Within PBEsol, V2Mg3O8 (space group R-3m) is found to have an E_f of -2.55 eV atom⁻¹.
A neutral Al-on-Ga antisite in GaAl3P4 (space group Pmm2) (under -0.75% of biaxial strain in the (100) plane ({110} on the underlying cubic axes), 32-atom cell) was studied in PBEsol, where its average nearest-neighbor outward relaxation at the defect site equals 0.005 angstrom and its displacement d_max of the most displaced host atom equals 0.006 angstrom.
NiPdCo5Fe7 (space group P4mm) was studied in rMS-RPBEl (remark: doubtful: it includes the strain energy of another functional's geometry), where its E_f equals -0.11 eV atom⁻¹.
Within rev-vdW-DF2, the (001) surface of Nb6Mo5Ru (space group Immm) (6.8 Å film) is found to have a work function of 5.05 eV.
A (101)-oriented surface of Ga2Te5 (space group I4/m) (15.4 Å thick) was studied in HSE06, where its surface energy γ equals 0.25 J m⁻².
A neutral Ga vacancy in MnGa2SbO8 (space group Cmmm) (24-atom cell, from the pure elements) was studied in PBEsol, where its formation energy E_f equals 8.69 eV.
The (10-10) surface of BaGdO3 (space group R-3c) (3.6 Å film) was studied in r2SCAN, where its net magnetic moment μ equals 1.20 μ_B/atom.
Within PET-OMat-S (machine-learned potential), Zr6CuGa2 (space group P-62m) (remark: doubtful: it relaxed to a cell whose proportions differ from the given one's by over 8%) is found to have an E_f of -0.33 eV atom⁻¹.
Erbium incorporated on the scandium sublattice (Er_{Sc}) (13-fold site) in Fe4Sc3Ge2Si2 (space group Immm) (16.7% Er doping) was studied in PBEsol (remark: not the ground state), where its cell parameter a equals 3.842 angstrom, its b-axis length equals 6.567 angstrom, its unit-cell parameter c equals 12.76 angstrom, its avg. dopant–NN distance (13 neighbors) equals 2.896 angstrom and its relative variation of the volume per atom equals 1.390 %.
Within r2SCAN, a (001)-oriented surface of ScSmSi (space group I4/mmm) (7.8 Å thick) is found to have an electronic density of states near the Fermi level (within about 0.2 eV) of 2.131 states/eV per atom, a spin polarization around the Fermi energy of 88.50 % and a maximum atom-resolved spin moment of 5.417 μB.
Titanium incorporated on the vanadium sublattice (Ti_{V}) in TaWVC3 (space group P3m1) (sublattice concentration 1/4) was studied in r2SCAN, where its substitution energy equals -1.44 eV.
OsK2CsO4 (space group I-4m2) was studied in PBEsol, where its second-order elastic constant C13 equals 21.16 GPa, its second-order elastic constant C33 equals 37.45 GPa, its second-order elastic constant C44 equals 13.87 GPa, its maximum atom-resolved spin moment equals 0.423 μB, its Poisson's ratio (Voigt–Reuss–Hill average) equals 0.299 and its longitudinal acoustic velocity (polycrystalline average) equals 3.402 km s⁻¹.
Within r²SCAN+rVV10, Pd13Pt2 (space group P-1) is found to have an electronic density of states near the Fermi level (within about 0.4 eV) of 1.647 states/eV per atom.
Within HSE06, a (001) film of CaSn2Te3 (about 13 Å thick ({110} on the underlying cubic axes), with S for the outermost Te) is found to have an electron affinity of 4.15 eV.
A neutral Si vacancy in TiSiC2 (space group P-4m2) (32-atom cell) was studied in PBEsol+SOC (remark: doubtful: the moment doesn't fit the electron count, so bands are partly filled on this k-mesh), where its total spin magnetic moment of the cell equals 2.299 μB, its maximum atom-resolved spin moment equals 0.176 μB and its magnitude of the largest atomic orbital magnetic moment equals 0.000 μB.
AlB2-type TiB2 (space group P6/mmm) was studied in LDA (VWN), where its electronic density of states near the Fermi level (within about 0.4 eV) equals 0.144 states/eV per atom.